r2SCAN+rVV10 predicts that an N atom (bonded to 2 O and La of the surface) of reacted NF3 (split into NO (with O from the slab, on La and O) and 3 × F (on La)) on adsorbate-free hexagonal La₂O₃(0001) (adsorbed at an areal density of 0.83/nm²) (remark: other products may be lower) has a shortest bond length N-O (to the surface) of 1.18 Å, a longest bond length N-O (to the surface) of 1.36 Å, a bond length N-La (to the surface) of 2.72 Å and a height above the adsorbate-free surface's top heavy atom of 1.7 Å.